Formula	Symmetry	System	Functional	Remark	Result
interface model of monoclinic HfO2(001) on a-SiO2	-	O atom (bonded to 1 Si at 1.66 Å and 1 Hf at 1.98 Å with an angle of 104°; 2.1 Å from the defect's centre; 0.7 Å into the amorphous SiO2 from the interface) at interstitial H (charge -1; 2.3 Å into the amorphous SiO2 from the interface) in a stack	HSE06 ΔSCF	atoms' shifts narrowly missed their lab check; one small model of the interface; includes a wider rearrangement of the stack; atoms move off their sites	core-level O 1s binding-energy shift (relative to the same atom without the defect) -2.89 eV
decomposition of adsorbed CH2C(O)CHCCH to adsorbed CH2C(O)CHC and adsorbed CH on the Mo(110) surface	-	-	harmonic transition-state theory on RPBE//rev-vdW-DF2	-	log10 of the forward rate constant in s⁻¹ (200 °C) 3.5; log10 of the forward rate constant in s⁻¹ (300 °C) 5.2; log10 of the forward rate constant in s⁻¹ (400 °C) 6.5; log10 of the backward rate constant in s⁻¹ (300 °C, per site at unit coverages) 2.1
NiAl	Pm-3m	free-standing 1.29 nm thick (100) film, 9 atomic layers, both faces Al-terminated, with 6.1 O atoms/nm² adsorbed in an ordered layer on the top face, 300 K, current along [010], by projection on atomic spheres	r²SCAN	-	share of the ballistic conductance (on the adsorbed O) 2.5 %; share of the ballistic conductance (layer 1 from the top, Al) 2.4 %; share of the ballistic conductance (layer 2 from the top, Ni) 22.6 %; share of the ballistic conductance (layer 3 from the top, Al) 2.1 %; share of the ballistic conductance (layer 4 from the top, Ni) 23.9 %; share of the ballistic conductance (layer 5 from the top, Al) 2.1 %
β-Si3N4(0001) surface with 6.0 OH/nm² and 6.0 NH/nm²	-	ordered monolayer of the silanetriol C11H26O3Si (O-H* + R-Si(OH)3 → O-Si(OH)2R* + H2O, R = undecyl), 4 molecules per nm², 2 per cell	BEEF-vdW on rev-vdW-DF2 geometries	this kind of calculation missed its lab check; such changes were mostly too negative; the silanes aren't cross-linked	change in work function on coating (the step in the vacuum level, with no band bending) -1.62 eV
Heusler Cu2ZrAl	-	r2SCAN structure	PBEsol + Boltzmann transport with a constant mean free path	the same calculation in r2SCAN missed its lab check	apparent carrier density from the size of the mean Hall coefficient at 295 K 3.08 ×10²² cm⁻³; Hall mobility at 295 K per nm of mean free path 1.66 cm²/(V s)
amorphous Si2N2O with 1.7 NH2, 3.4 OH and 3.4 NH per nm²	-	reaction O-H* + GeH4 → O-GeH3* + H2, 1.18 nm² cell, gas at 10 Pa	transition-state theory on ωB97M-V//r²SCAN+rVV10	not checked against measurements; its edge-sharing tetrahedra may be unusually reactive; one patch of a glass that a learned potential made; the slab has a lower form	log10 of the rate constant of desorption of the gaseous product in s⁻¹ (250 °C) 12.2
clean (111) surface of iridium	-	C atom (bonded to H, 2 C and Co; one of 5 alike) of intact adsorbed CoCp(CO)2, coverage 0.98 per nm²	RPBE ΔSCF on r²SCAN+rVV10 geometries	not checked against measurements; partly dissociated, with a bond stretched by over 18%; at best metastable, as a reacted form is lower	core-level C 1s binding-energy shift (relative to C bonded to H, 2 C and Co in gaseous CoCp(CO)2, after adding the adsorbate-free surface's work function) -1.18 eV
2,2,6,6-tetramethyl-3,5-heptanedione (enol) adsorbed on 4H-SiC(0001), with one OH on each top Si atom	-	coverage 0.56 per nm², intact	r²SCAN+rVV10	an idealized termination	deformation energy of the surface 0.07 eV; deformation energy of the adsorbate 0.07 eV; interaction energy of the deformed adsorbate and surface -0.91 eV; nonlocal dispersion term of the adsorption energy -0.56 eV
clean Si(001)-(2×1) surface	-	band of the antisymmetric deformation of SiH3 bonded to Ge (2 modes per cell) at the reacting site after the step SiH4(g) → SiH3* + H* (at neighbouring atoms of two dimers in one row (bare Ge and bare Ge)), 2.4 nm² cell	GGA-PBEsol	not checked against measurements; the product may have lower forms; rough, from few k-points	infrared intensity (per cell, summed over both in-plane directions) 110 km/mol
extra Mo atom in hydrogenated amorphous silicon carbide (SiC:H) with 42% H	-	charge 0, mean over cells	HSE06 on r²SCAN geometries	not checked against measurements; the glass is a bond-switching model; a saddle is unconfirmed; a lower path may be missing	barrier to migrate 10 Å from its lowest site 3.99 eV
in-plane V_Se–V_Se divacancy in free-standing monolayer 1T-ZrSe2	-	-	rev-vdW-DF2	depends on the cell's size; not checked against measurements	binding energy (positive if they attract) (between neutral defects) -0.24 eV
Al in place of one Ti atom 4.2 Å below the TiN(100) surface	-	-	r²SCAN+rVV10 on rescaled rev-vdW-DF2 geometries	the same calculation in rev-vdW-DF2 missed its lab check on pure metals	substitution energy (Al taken from solid Al, Ti returned to solid Ti) 1.64 eV